crystal & symmetry & functional & result \\
\hline
Y₃CoO₆ & Cmc2₁ & r2SCAN, with HSE06's ε∞ & highest zone-centre phonon wavenumber with the longitudinal-optical (LO) correction 711 1/cm \\
Sm₂MnTiO₆ & P2₁/c & r2SCAN+U, with HSE06's ε∞ & highest zone-centre phonon wavenumber with the longitudinal-optical (LO) correction 681 1/cm; maximum principal refractive index n_max 2.19 \\
Ba₃NiO₄ & R3c & r2SCAN, with HSE06's ε∞ & highest zone-centre phonon wavenumber with the longitudinal-optical (LO) correction 627 1/cm; Δn(0) 0.937 \\
Magnéli phase V₆O₁₁ & - & r2SCAN+U, with HSE06's ε∞ & highest zone-centre phonon wavenumber with the longitudinal-optical (LO) correction 827 1/cm; Δn(0) 2.32 \\
nickel pyrophosphate & C2/m & r2SCAN+U, with HSE06's ε∞ & highest zone-centre phonon wavenumber with the longitudinal-optical (LO) correction 1261 1/cm \\
CaV3O8 & C2/m & r2SCAN+U, with HSE06's ε∞ & highest zone-centre phonon wavenumber with the longitudinal-optical (LO) correction 1024 1/cm; 1/ε∞ − 1/ε_0 0.183 \\
K2Cu3Ge5O14 & P-1 & r2SCAN+U, with HSE06's ε∞ & highest zone-centre phonon wavenumber with the longitudinal-optical (LO) correction 930 1/cm \\
Ca₃FeSi₂O₈ & Pmc2₁ & r2SCAN+U, with HSE06's ε∞ & highest zone-centre phonon wavenumber with the longitudinal-optical (LO) correction 1018 1/cm; 1/ε∞ − 1/ε_0 0.228 \\
CuMnO₂ & C2/m & r2SCAN+U, with HSE06's ε∞ & highest zone-centre phonon wavenumber with the longitudinal-optical (LO) correction 747 1/cm \\
Mg₂In₃CrS₈ & R3̄m & r2SCAN, with HSE06's ε∞ & highest zone-centre phonon wavenumber with the longitudinal-optical (LO) correction 396 1/cm; maximum principal refractive index n_max 2.45 \\
NdCu₃Fe₄O₁₂ & Im3̄ & r2SCAN+U, with PBEsol+U's ε∞ & highest zone-centre phonon wavenumber with the longitudinal-optical (LO) correction 599 1/cm \\
SrFeSbO₅ & C2/c & r2SCAN+U, with HSE06's ε∞ & highest zone-centre phonon wavenumber with the longitudinal-optical (LO) correction 813 1/cm; Δn(0) 0.651 \\
Gd₄Mo₄O₁₁ & Pbam & r2SCAN+U, with PBEsol+U's ε∞ & highest zone-centre phonon wavenumber with the longitudinal-optical (LO) correction 672 1/cm \\
wolframite-type manganese molybdate & - & r2SCAN+U+rVV10, with HSE06's ε∞ & highest zone-centre phonon wavenumber with the longitudinal-optical (LO) correction 872 1/cm; Δn(0) 1.123 \\
Mg2MnSnO6 & R3 & r2SCAN, with HSE06's ε∞ & highest zone-centre phonon wavenumber with the longitudinal-optical (LO) correction 724 1/cm; Δn(0) 0.101 \\
FeV₂O₆ & C2/c & r2SCAN+U, with HSE06's ε∞ & highest zone-centre phonon wavenumber with the longitudinal-optical (LO) correction 1011 1/cm; maximum principal refractive index n_max 2.11 \\
SrNi₄O₈ & R3̄m & r2SCAN+U, with HSE06's ε∞ & highest zone-centre phonon wavenumber with the longitudinal-optical (LO) correction 673 1/cm \\
fresnoite-type Rb₂V₃O₈ & - & r2SCAN+U, with HSE06's ε∞ & highest zone-centre phonon wavenumber with the longitudinal-optical (LO) correction 1050 1/cm \\
AgMnVO4 & Pnma & r2SCAN+U, with HSE06's ε∞ & highest zone-centre phonon wavenumber with the longitudinal-optical (LO) correction 901 1/cm; maximum principal refractive index n_max 2.16 \\
SrLaMgRuO6 & P21 & r2SCAN, with HSE06's ε∞ & highest zone-centre phonon wavenumber with the longitudinal-optical (LO) correction 745 1/cm; Δn(0) 0.406 \\
K₂V₃O₈ fresnoite & - & r2SCAN+U, with HSE06's ε∞ & highest zone-centre phonon wavenumber with the longitudinal-optical (LO) correction 1050 1/cm; Δn(0) 0.93 \\
ScV₂O₆ & Cm & r2SCAN+U, with HSE06's ε∞ & highest zone-centre phonon wavenumber with the longitudinal-optical (LO) correction 974 1/cm \\
Fe9Ti7O24 & P1 & r2SCAN+U, with HSE06's ε∞ & highest zone-centre phonon wavenumber with the longitudinal-optical (LO) correction 750 1/cm; maximum principal refractive index n_max 2.50 \\
Mg₃MnTe₄ & P4̄m2 & r2SCAN, with PBEsol+U's ε∞ & highest zone-centre phonon wavenumber with the longitudinal-optical (LO) correction 288 1/cm; Δn(0) 0.0087 \\